Crystal, Symmetry, System, Theory, Result, experimental value
Ta8Si3C, P422, -, LDA, computed electronic band gap 0.00 eV, -
KLiMgTe2, No. 119, -, PBEsol, birefringence (n_e − n_o) -0.042, -
LaYCo2Ge2Si4, No. 38, -, r²SCAN, volumetric mass density 5.995 g/cm3; nearest-neighbor distance averaged over all atoms 2.416 Å; lattice parameter along the a axis 5.866 Å; b 5.865 Å; cell length c 9.713 Å; avg. NN distance at the Co site (5 neighbors) 2.266 Å, -
B19 MoIr, Pmma, -1% biaxial strain in the (001) plane, HSEsol+SOC, computed electronic band gap 0.00 eV, "unstrained MoIr (Pmma): band gap 0 eV (a metal, no gap)"